First-principles data

PbO (Cmcm), (010) surface
functional: r²SCAN+rVV10
ionization energy: 4.59 eV

Mn4Fe2Ga3 (P-3m1)
functional: DFT (r2SCAN)
shear modulus: 45 GPa
Young's modulus: 118 GPa